* AgAl5Te8 [P-42m]: Boltzmann equation in r²SCAN+rVV10 proportion of κL due to wave-like phonon tunnelling at 300 K (Boltzmann equation, r2SCAN) 3.63 %, ratio of maximum to minimum directional lattice thermal conductivity at 300 K from the Boltzmann transport equation with the r2SCAN functional 3.21, lowest directional κL at 300 K (r2SCAN, phonon BTE) 1.10 W m⁻¹ K⁻¹, average frequency-normalised phonon linewidth at 300 K (Boltzmann transport, r2SCAN) 1.15 %, average κL at 300 K (BTE, r2SCAN) 2.71 W m⁻¹ K⁻¹